Computed values

Q: What does r2SCAN meta-GGA give for CuBe4 (I4/m)?
A: The N(EF) is 0.159 per eV per atom.

Q: What does r2SCAN meta-GGA give for LaSi2 (P6/mmm)?
A: The N(EF) is 0.723 per eV per atom.